DFT results

| crystal | space group | functional | formation enthalpy [eV atom⁻¹] |
|---|---|---|---|
| orthorhombic In5GaP4Sb2 | Pmm2 | MACE-MPA-0 (machine-learned potential) | -0.18 |